Calculated properties

crystal	symmetry	theory	result
monoclinic Ti₄RhS₈	#12	r2SCAN	stiffness matrix element C46 -8.2 GPa
Ag5Br6	C2/m	r²SCAN+rVV10	CIELAB lightness L* 37; a* coordinate in CIELAB color space -3; CIELAB b* (+ yellow, − blue) -10; CIELAB chroma 10
monoclinic BiBa₆Te₂I₃	#12	r²SCAN+rVV10	density of states at the Fermi level 0.38 per eV per atom
BaLaMg10	Pmmm	r2SCAN	ρλ figure of merit along the worst transport axis 28.5 ×10⁻¹⁶ Ω m²